r²SCAN predicts that ScAuAl4Ge2 (space group R-3m, no. 166) has an ε2^inter(0.5 eV) of 22, an ε2^inter(0.75 eV) of 11, an ε2^inter(1 eV) of 9.0, an ε2^inter(1.25 eV) of 15, an ε2^inter(1.5 eV) of 18 and an ε2^inter(2 eV) of 22.
r²SCAN+rVV10 gives Rb4Ca3Cl10 (space group I4/mmm, no. 139) a splitting of the top two valence bands of 0.00 eV.
r²SCAN+rVV10 predicts that Rb2RuCl2F4 (space group C2/m, no. 12) has a m* of holes at 19° from the normal to (001) of 5.4 mₑ, a mh* (∥ b) of 11 mₑ and an effective hole mass along a direction 19° from the a axis of 30 mₑ.
r²SCAN predicts that La3PdAu3 (space group Imm2, no. 44) has an ε1 at 633 nm of -4.0 and an imaginary relative permittivity (2nk) at 633 nm of 10.
r²SCAN+rVV10 gives K4LiPa3Se8 (space group R-3m) a ħω_p of 0.81 eV, a √⟨v_F²⟩ of 1.32 ×10⁵ m/s, a ρ0 × λ of 105 ×10⁻¹⁶ Ω m², a minimum plasma frequency of 0.34 eV, a largest intraband plasma frequency of 0.97 eV and a product of resistivity and electron mean free path along the most favourable axis of 74.1 ×10⁻¹⁶ Ω m².
r²SCAN predicts that LaCoC2 (space group Amm2, no. 38) has a volume per atom of 14 Å^3/atom.
HSE gives Cd(BF4)I (space group C2/m, no. 12) a computed Eg (direct) of 4.37 eV, a computed fundamental gap including spin–orbit effects of 4.06 eV and a computed minimum direct band gap with spin-orbit coupling of 4.17 eV.
r²SCAN+rVV10 predicts that CuN4H12I4 (space group C2/m, no. 12) has a saturation magnetisation μ_0M_s of 0.037 T.
HSE gives TlPb2Br5 (space group I4/mcm) a computed bandgap energy of 3.7 eV.
r²SCAN gives AgAuGa2S4 (space group I-4, no. 82) a silver 4d occupation number per atom of 9.8, a band center ε_4d − E_VBM of occupied Ag states of -3.20 eV, a gold 5d occupation number per atom of 9.7, a band center ε_5d − E_VBM of occupied Au states of -2.88 eV, a gallium 4s occupation number per atom of 1.0 and a band center ε_4s − E_VBM of occupied Ga states of -8.37 eV.
r²SCAN gives RbCuNb3Cl9 (space group P-1, no. 2) an elastic tensor component C11 of 48.9 GPa, an elastic tensor component C12 of 14.9 GPa, an elastic tensor component C13 of 15.1 GPa, an elastic tensor component C22 of 40.2 GPa, an elastic tensor component C23 of 15.1 GPa and an elastic tensor component C33 of 46.5 GPa.
r²SCAN predicts that CaRh3ZnSi (space group P-6m2, no. 187) has a shear modulus of 52.7 GPa, a Young's modulus (Y) of 141 GPa, a Poisson's ratio of 0.34, a density of 7.40 g cm⁻³, a bulk modulus −V(∂P/∂V) of 140 GPa and a Ranganathan–Ostoja-Starzewski anisotropy index of 0.53.
r²SCAN+rVV10 predicts that LaSAt (space group R-3m, no. 166) has a lanthanum electric field gradient (Vzz) of 2.95 ×10²¹ V/m², a ηQ(La) of 0.00, an unsigned quadrupole coupling constant (QCC) of La of 14.7 MHz, a highest zero-field quadrupole resonance frequency of the La nuclei of 3.15 MHz, a sulfur electric field gradient (Vzz) of -0.72 ×10²¹ V/m² and a ηQ(S) of 0.00.
r²SCAN+rVV10 predicts that C10H6CdN10O6 (space group C2/c) has an E_hull of 535 meV per atom, an atomization energy per atom of 4.79 eV per atom and a density of 2.15 g cm⁻³.
r²SCAN gives Cs2PtH4 (space group P42/mnm, no. 136) a shear modulus of 5.1 GPa, a Young's modulus (Y) of 13.6 GPa, a Poisson's ratio of 0.33, a density of 4.58 g cm⁻³, a bulk modulus −V(∂P/∂V) of 13.6 GPa and a Ranganathan–Ostoja-Starzewski anisotropy index of 0.29.
r²SCAN+U predicts that Ca3CoRhO6 (space group C2/c, no. 15) has a mean atoms-in-molecules (AIM) basin volume for Ca of 11.4 Å³, a mean atoms-in-molecules (AIM) basin volume for Co of 10.3 Å³, a mean atoms-in-molecules (AIM) basin volume for Rh of 10.1 Å³ and a mean atoms-in-molecules (AIM) basin volume for O of 12.7 Å³.